First-principles data

rev-vdW-DF2 predicts that monoclinic MgPbSSe in #6 (at 1 gigapascals) has an a-axis length of 4.107 Å, a b of 4.082 Å, a unit-cell edge length c of 11.55 Å, a crystallographic density Dx of 5.874 g/cm^3, a mean nearest-neighbour (NN) spacing of 2.733 Å and a shortest bond length from Mg to its first coordination sphere of 2.574 Å.